Calculated properties

a regular Ge-Ge bond with added H and OH near the interface of GeO2 on Ge(001), 1.1 Å into the Ge from interface 1 by HISS (remark: one site in one model; shallow levels aren't counted; a lower structure may be missing) => thermodynamically stable charge state across the entire band gap of Ge 0.00 e